DFT results

Calculations on monoclinic YMgFe (C2/m) with r²SCAN yield a PDOS(E$_{F}$) of yttrium 4d orbitals per eV per atom of Y of 1.00 and a PDOS(E$_{F}$) of iron 3d orbitals per eV per atom of Fe of 0.56.
With r²SCAN, we obtain for Ba2RhO4 (I41/acd) an enthalpy of formation of -2.2 eV per atom.
With r²SCAN+rVV10, we obtain for tetragonal C$_{24}$H$_{20}$BCs (I-42m) an enthalpy of formation of 0.0 eV per atom.
With r²SCAN+U, we obtain for Fe5Cr(PO4)6 (R3) an electron effective mass for density of states calculations of 24 m0, a N$_{C}$ (300 K) of 3e+21 per cm³, a separation between the lowest conduction band and the next one of the same spin of 0.00 eV, an energy of the opposite-spin conduction band minimum above the CBM of 0.12 eV, a density-of-states mass m$_{d}$* for holes of 17 m0 and an effective DOS N$_{v}$ (T = 300 K) of 1.7e+21 per cm³.
Calculations on Sr2MgAu4Si3 (P-4m2) with r²SCAN yield a ħω_p of 4.90 eV, a root-mean-square Fermi velocity of 6.75 ×10⁵ m/s, a ρ·λ of 15.2 ×10⁻¹⁶ Ω m², a ħω_p,min of 4.88 eV, a largest principal plasma frequency of 4.92 eV and a resistivity–mean free path product along the best axis of 14.7 ×10⁻¹⁶ Ω m².
With HSE06, we obtain for orthorhombic BaSr$_{2}$H$_{6}$ (Immm) a computed E$_{gap}$ of 1.9 eV.
Calculations on triclinic C$_{32}$H$_{40}$Cl$_{4}$N$_{2}$Pd (P-1) with r²SCAN+rVV10 yield an average atomic basin volume of nitrogen from Bader analysis of 7.2 Å³, an average atomic basin volume of hydrogen from Bader analysis of 6.1 Å³, an average atomic basin volume of palladium from Bader analysis of 19.1 Å³, an average atomic basin volume of carbon from Bader analysis of 10.5 Å³ and an average atomic basin volume of chlorine from Bader analysis of 31.1 Å³.
With r²SCAN, we obtain for hexagonal Sc$_{3}$Pd$_{2}$CuAl$_{3}$ (P-62m) an enthalpy of formation of -0.8 eV per atom.
With r²SCAN, we obtain for orthorhombic SrFe$_{2}$Al$_{10}$ (Cmcm) (remark: With all its spins parallel, the crystal lies 6.8 meV per spin above this order in r2SCAN, which is far less than in the model. So its spins don't follow the model, and none of these values can be relied on) a mean local plus induced spin moment per Fe atom of 1.19 Bohr magnetons.
Calculations on HfTi2AuC (P4/mmm) with r²SCAN yield a C 2p PDOS per atom integrated over occupied states of 3.4 and a C 2p-band center vs. E$_{F}$ (occupied states) of -3.72 eV.
Calculations on tetragonal CaRhCuGe$_{2}$ (I-4m2) with r²SCAN yield a real part of the dielectric function at 633 nm of -4.6 and an imaginary part of the dielectric constant at a wavelength of 633 nm of 6.6.
With r²SCAN+rVV10, we obtain for monoclinic Ag$_{5}$InTe$_{6}$ (C2/m) a volume of 25 Å3/atom.